First-principles data

a learned potential, on a structure that the potential relaxed and DFT didn't predicts that Li₉Ru₁₈Sc₂₆ (#99) has a V_MLIP (MLIP-relaxed geometry, not DFT-relaxed) of 18.51 Å³ per atom, an E_f (MLIP energy and geometry, not DFT-relaxed) of -0.357 eV/atom and a MLIP energy above competing phases (MLIP-relaxed structure, no DFT relaxation) of 89 meV atom⁻¹.

a learned potential, on a structure that the potential relaxed and DFT didn't gives Sr23MnZr4O32 (Amm2) a V_MLIP (MLIP-relaxed geometry, not DFT-relaxed) of 17.00 Å³ per atom, an E_f (MLIP energy and geometry, not DFT-relaxed) of -3.205 eV/atom and a MLIP energy above competing phases (MLIP-relaxed structure, no DFT relaxation) of 39 meV atom⁻¹.